When the etch step (*N)SiF3 + HF(g) + HF(g) → *NH + HF(g) + SiF4(g) (HF breaking the last Si-N back bond, with a second HF as the proton's relay; once the site has reacted with 2 HF) on β-Si3N4(0001) with 6.0 OH and 6.0 NH per nm² (1.50 nm² cell) is calculated with HSE06-D3(BJ)//r2SCAN+rVV10 with a CCSD(T) cluster correction (remark: r2SCAN+rVV10 missed its lab check on barriers; the surface is metastable, as it has a lower form), the ΔE$_{TS}$ vs. isolated reactants is 0.80 eV. When the reaction Si-H + HBr → Si-Br + H2 of one molecule with one Si-H bond in a-Si:H with 10 at.% H (H$_{12}$Si$_{108}$ model) (average of 2 typical bonds) is calculated with PBE0-D3(BJ) on r2SCAN+rVV10 geometries (remark: barely checked against measurements; a learned potential made the glass; some cells of the glass have a lower form; probably about 0.2 eV too low, to judge by coupled cluster on molecules; the molecule may have easier ways to react), the transition-state energy relative to the gas-phase molecule and pristine glass is 0.97 eV. When the etch step (*Ge)GeBr3 + Br(g) → *Ge• + GeBr4(g) (Br• breaking the last Ge-Ge back bond; once the site has reacted with 2 HBr) on Ge(100) 2×1 with both atoms of every dimer bearing one H (simulation cell with a 1.28 nm² cross-section parallel to the surface) is calculated with r2SCAN+rVV10 (remark: this method missed its lab check on barriers; a barrierless path may exist; its electronic state is in doubt; semilocal DFT tends to lower or remove radicals' barriers; without the halogen atom's spin-orbit coupling), the ΔE$_{TS}$ (relative to the separated reactants) is -0.60 eV. We ran r2SCAN on r2SCAN+rVV10 geometries on the reaction Si-C + HCl → Si-Cl + H-C of one molecule with one Si-C bond in hydrogen-free silicon oxycarbide glass with 9 atomic percent carbon (simulated as Si$_{42}$C$_{10}$O$_{64}$) (at a 1.89 Å scissile bond chosen as representative, where the attacked silicon has 3 O and 1 C ligands and the leaving carbon binds 4 Si, its other bonds at 107°, 114° and 117° to this one) (remark: barely checked against measurements; the glass is a bond-switching model; probably about 0.2 eV too low, to judge by coupled cluster on molecules) and found that its transition-state energy relative to the gas-phase molecule and pristine glass is 3.05 eV and its activation barrier ΔE‡ referenced to the molecule's most stable precursor state at the bond is 1.80 eV. When the reaction Si-O + HCl → Si-Cl + H-O of one molecule with one Si-O bond in densified a-SiO$_2$ (for cleavage of one 1.65 Å bond selected for a low transition-state energy, where the attacked Si has 4 O neighbors and the departing O has 2 Si neighbors, with an Si–O–Si angle of 116°) is calculated with r2SCAN+rVV10 (remark: barely checked against measurements; the glass is a bond-switching model; probably about 0.2 eV too low, to judge by coupled cluster on molecules), the transition-state energy relative to the gas-phase molecule and pristine glass is 0.74 eV and the activation barrier ΔE‡ referenced to the molecule's most stable precursor state at the bond is 1.18 eV. When the reaction Ge-O + HBr → Ge-Br + H-O of one molecule with one Ge-O bond in non-crystalline GeO$_2$ (for cleavage of one 1.75 Å bond selected for a low transition-state energy, where the attacked Ge has 4 O neighbors and the departing O has 2 Ge neighbors, with an Ge–O–Ge angle of 127°) is calculated with r2SCAN+rVV10 (remark: barely checked against measurements; a learned potential made the glass; probably about 0.2 eV too low, to judge by coupled cluster on molecules; the highest of 2 saddles), the transition-state energy relative to the gas-phase molecule and pristine glass is -0.06 eV and the activation barrier ΔE‡ referenced to the molecule's most stable precursor state at the bond is 0.46 eV. When the reaction Si-O + HF → Si-F + H-O of one molecule with one Si-O bond in amorphous Na2Si2O5 (mean over 3 typical bonds) is calculated with r2SCAN on r2SCAN+rVV10 geometries (remark: barely checked against measurements; a learned potential made the glass; probably about 0.2 eV too low, to judge by coupled cluster on molecules; the search is unsure in glasses with a metal; at some sites a higher saddle may lie on the way), the transition-state energy relative to the gas-phase molecule and pristine glass is 0.85 eV. We ran rev-vdW-DF2 on r2SCAN+rVV10 geometries on the reaction Si-O + HBr → Si-Br + H-O of one molecule with one Si-O bond in non-crystalline Si$_4$O$_5$N$_2$ (minimum over the sampled bonds of this type) (remark: barely checked against measurements; a learned potential made the glass; probably about 0.2 eV too low, to judge by coupled cluster on molecules) and found that its transition-state energy relative to the gas-phase molecule and pristine glass is 0.00 eV. We ran r2SCAN+rVV10 on the reaction Y-O + NH3 → Y-NH2 + H-O of one molecule with one Y-O bond in non-crystalline Y$_2$O$_3$ (attack at the Y of one YO6 unit, on a typical 2.21 Å bond whose leaving O is shared by 4 Y at 94°, 106° and 132° to it) (remark: barely checked against measurements; a learned potential made the glass; other bonds change too; probably about 0.2 eV too low, to judge by coupled cluster on molecules; the search is unsure in glasses with a metal; the highest of 2 saddles; the attacked bond doesn't fully break; includes a lasting rearrangement of the glass) and found that its transition-state energy relative to the gas-phase molecule and pristine glass is 1.89 eV. We ran r2SCAN+rVV10 on the reaction P=O + HCl → P(Cl)-OH of one molecule with one P=O bond in PSG with a 1:8 P:Si atomic ratio (modeled as Si$_{32}$P$_4$O$_{74}$) (minimum over the sampled bonds of this type) (remark: barely checked against measurements; the glass is a bond-switching model; probably about 0.2 eV too low, to judge by coupled cluster on molecules) and found that its transition-state energy relative to the gas-phase molecule and pristine glass is 0.71 eV. We ran PBE0-D3(BJ) on r2SCAN+rVV10 geometries on the reaction Hf-O + H2S → Hf-SH + H-O of one molecule with one Hf-O bond in non-crystalline HfO$_2$ (one bond chosen for a low-lying TS, d(Hf–O) = 2.12 Å, ∠Hf–O–Hf = 103° and 141° from this bond, 7 O on the attacked Hf, 3 Hf on the leaving O) (remark: barely checked against measurements; a learned potential made the glass; other bonds change too; probably about 0.2 eV too low, to judge by coupled cluster on molecules; the search is unsure in glasses with a metal; the attacked bond doesn't fully break; a higher saddle may lie on the way) and found that its transition-state energy relative to the gas-phase molecule and pristine glass is 1.03 eV and its activation barrier ΔE‡ referenced to the molecule's most stable precursor state at the bond is 0.87 eV. When the reaction Ge-S + H2S → Ge-SH + H-S of one molecule with one Ge-S bond in amorphous GeS2 (mean over 3 typical bonds) is calculated with PBE0-D3(BJ) on r2SCAN+rVV10 geometries (remark: barely checked against measurements; a learned potential made the glass; probably about 0.2 eV too low, to judge by coupled cluster on molecules), the transition-state energy relative to the gas-phase molecule and pristine glass is 1.18 eV and the activation barrier ΔE‡ referenced to the molecule's most stable precursor state at the bond is 1.07 eV. When the reaction Si-CH3 + HBr → Si-Br + CH4 of one molecule with one Si-CH3 bond in hydrogenated a-SiC containing 42 atom % H (Si$_{40}$C$_{44}$H$_{60}$ supercell) (at one 1.89 Å bond picked as typical, with the attacked Si bonded to 3 C and 1 Si, and the leaving C to 3 H and 1 Si at angles of 107°, 107° and 119° to the bond) is calculated with PBE0-D3(BJ) on r2SCAN+rVV10 geometries (remark: barely checked against measurements; the glass is a bond-switching model; probably about 0.2 eV too low, to judge by coupled cluster on molecules; the highest of 2 saddles), the transition-state energy relative to the gas-phase molecule and pristine glass is 1.22 eV and the activation barrier ΔE‡ referenced to the molecule's most stable precursor state at the bond is 1.83 eV. We ran r2SCAN+rVV10 on the reaction Si-Si + HCl → Si-Cl + H-Si of one molecule with one Si-Si bond in Si-rich a-SiN:H with 13 at.% H (Si$_{52}$N$_{56}$H$_{16}$ model) (at one 2.43 Å bond picked for a low transition state, with the attacked Si bonded to 1 H, 2 N and 1 Si, and the leaving Si to 3 N and 1 Si at angles of 91°, 98° and 145° to the bond) (remark: barely checked against measurements; the glass is a bond-switching model; probably about 0.2 eV too low, to judge by coupled cluster on molecules) and found that its transition-state energy relative to the gas-phase molecule and pristine glass is 0.78 eV and its activation barrier ΔE‡ referenced to the molecule's most stable precursor state at the bond is 1.24 eV. We ran PBE0-D3(BJ) on r2SCAN+rVV10 geometries on the reaction Si-O + NH3 → Si-NH2 + H-O of one molecule with one Si-O bond in borosilicate glass with four B to 15 Si (modelled as Si30B8O72) (mean over 3 typical bonds) (remark: barely checked against measurements; the glass is a bond-switching model; probably about 0.2 eV too low, to judge by coupled cluster on molecules) and found that its transition-state energy relative to the gas-phase molecule and pristine glass is 1.58 eV. When the reaction Si-O + NH3 → Si-NH2 + H-O of one molecule with one Si-O bond in non-crystalline TiSi$_2$O$_6$ (minimum over the sampled bonds of this type) is calculated with PBE0-D3(BJ) on r2SCAN+rVV10 geometries (remark: barely checked against measurements; a learned potential made the glass; probably about 0.2 eV too low, to judge by coupled cluster on molecules; the search is unsure in glasses with a metal), the transition-state energy relative to the gas-phase molecule and pristine glass is -0.18 eV. When the reaction Al-N + H2 → Al-H + H-N of one molecule with one Al-N bond in non-crystalline Al$_3$O$_3$N (at a 1.89 Å scissile bond chosen as representative, where the attacked aluminum has 1 O and 3 N ligands and the leaving nitrogen binds 4 Al, its other bonds at 82°, 88° and 114° to this one) is calculated with r2SCAN+rVV10 (remark: barely checked against measurements; a learned potential made the glass; other bonds change too; probably about 0.2 eV too low, to judge by coupled cluster on molecules; the search is unsure in glasses with a metal; the attacked bond doesn't fully break), the transition-state energy relative to the gas-phase molecule and pristine glass is 2.89 eV and the activation barrier ΔE‡ referenced to the molecule's most stable precursor state at the bond is 0.79 eV. We ran r2SCAN on r2SCAN+rVV10 geometries on the reaction Si-O + NH3 → Si-NH2 + H-O of one molecule with one Si-O bond in non-crystalline SiOₓ of composition x = 1.5 (Si$_{44}$O$_{66}$ cell) (average of 3 typical bonds) (remark: barely checked against measurements; the glass is a bond-switching model; probably about 0.2 eV too low, to judge by coupled cluster on molecules) and found that its transition-state energy relative to the gas-phase molecule and pristine glass is 2.09 eV. When the reaction As-As + HCl → As-Cl + H-As of one molecule with one As-As bond in non-crystalline As$_2$Se$_3$ (minimum over the sampled bonds of this type) is calculated with rev-vdW-DF2 on r2SCAN+rVV10 geometries (remark: barely checked against measurements; a learned potential made the glass; probably about 0.2 eV too low, to judge by coupled cluster on molecules; a higher saddle may lie on the way), the transition-state energy relative to the gas-phase molecule and pristine glass is 0.40 eV. We ran PBE0-D3(BJ) on r2SCAN+rVV10 geometries on the reaction Si-CH3 + HBr → Si-Br + CH4 of one molecule with one Si-CH3 bond in organosilicate glass (SiCOH) in porous form (methyl:Si = 2:3, cell formula Si$_{27}$C$_{18}$O$_{45}$H$_{54}$) (a single typical 1.84 Å bond between the attacked Si (bound to 3 O, 1 C) and the leaving C (bound to 3 H, 1 Si, angles to the bond 110°, 111°, 112°)) (remark: barely checked against measurements; the glass is a bond-switching model; probably about 0.2 eV too low, to judge by coupled cluster on molecules) and found that its transition-state energy relative to the gas-phase molecule and pristine glass is 1.53 eV and its activation barrier ΔE‡ referenced to the molecule's most stable precursor state at the bond is 1.95 eV. When the reaction W-O + HBr → W-Br + H-O of one molecule with one W-O bond in amorphous WO3 (at one 1.7 Å bond picked for a low transition state, with the attacked W bonded to 5 O, and the leaving O to 1 W) is calculated with rev-vdW-DF2 on r2SCAN+rVV10 geometries (remark: barely checked against measurements; a learned potential made the glass; its cells are open ones, with large voids; probably about 0.2 eV too low, to judge by coupled cluster on molecules; the search is unsure in glasses with a metal; the attacked bond doesn't fully break), the transition-state energy relative to the gas-phase molecule and pristine glass is -0.14 eV and the activation barrier ΔE‡ referenced to the molecule's most stable precursor state at the bond is 0.25 eV. When the reaction Nb-O + HF → Nb-F + H-O of one molecule with one Nb-O bond in non-crystalline Nb$_2$O$_5$ (a single typical 1.9 Å bond between the attacked Nb (bound to 6 O) and the leaving O (bound to 3 Nb, angles to the bond 106° and 131°)) is calculated with PBE0-D3(BJ) on r2SCAN+rVV10 geometries (remark: barely checked against measurements; a learned potential made the glass; probably about 0.2 eV too low, to judge by coupled cluster on molecules; the search is unsure in glasses with a metal; the attacked bond doesn't fully break), the transition-state energy relative to the gas-phase molecule and pristine glass is 0.39 eV. When the etch step Cl(g) → Cl (on its neighbour Si), with none of the surface's bonds parted (the first reaction of Cl• near the C-Si back bond of (*Si)2(*SiCl)CCl; C in place of the reacting Si atom) on Si(100)-(2×1), with one Cl on each dimer atom (1.18 nm² cell) is calculated with HSE06-D3(BJ)//r2SCAN+rVV10 (remark: this method missed its lab check on barriers; another bond may react more easily; its electronic state is in doubt; semilocal DFT tends to lower or remove radicals' barriers; the etchant has already bound at the start; the saddle may be that of another motion; without the halogen atom's spin-orbit coupling), the ΔE$_{TS}$ (relative to the separated reactants) is -1.02 eV. When the reaction Si-Si + HBr → Si-Br + H-Si of one molecule with one Si-Si bond in non-crystalline SiOₓ of composition x = 1.75 (Si$_{40}$O$_{70}$ cell) (average of 3 typical bonds) is calculated with PBE0-D3(BJ) on r2SCAN+rVV10 geometries (remark: barely checked against measurements; the glass is a bond-switching model; probably about 0.2 eV too low, to judge by coupled cluster on molecules; many such bonds gave no path), the transition-state energy relative to the gas-phase molecule and pristine glass is 2.13 eV and the activation barrier ΔE‡ referenced to the molecule's most stable precursor state at the bond is 1.59 eV.